Simulation summary

crystal, symmetry, theory, maximum refractive index over all polarization directions at a wavelength of 1550 nm
1T-GeS2, P-3m1, "r2SCAN with the gap of HSE06, with independent particles", 2.97
AgHg2AlSe4, "I-42m, No. 121", "r2SCAN with the gap of HSE06, with independent particles", 2.88
AgGa2P5, I-42m, "r2SCAN with the gap of HSE06, with independent particles", 3.47
MoAsTe2, P-3m1, "r2SCAN+rVV10 with the gap of HSE06, with independent particles", 4.14
BeSb2, "P4_12_12, No. 92", "r2SCAN with the gap of HSE06, with independent particles", 3.49
Al2SbAs, P-4m2, "r2SCAN+rVV10 with the gap of HSE06, with independent particles", 3.10